DFT results

Q: What does r2SCAN meta-GGA give for the neutral tungsten vacancy (V_W) in TiW2 (#227) (24-site supercell, μ_Ti at the Ti-rich limit)?
A: The formation energy is 3.36 eV.

Task: estimate the r²SCAN+rVV10 result for a neutral copper interstitial (Cu_i) in PbB2O3F2 (#157) (24-atom supercell).
Answer: total spin magnetic moment of the cell 1 μB and largest local magnetic moment (spin contribution) 0.296 μB